Calculated properties

MgGa₂Ge₂O₈ (P1̄) by r²SCAN → theoretical least direct gap 3.36 eV
Y₂ZnN₂S (R3̄m), temperature: 300 by r²SCAN → share of the heat-carrying phonons' scattering that is by four-phonon collisions at 300 K by the Boltzmann equation in r2SCAN 5 %, free path beyond which half of the heat is carried at 300 K by the Boltzmann equation in r2SCAN 74.2 nm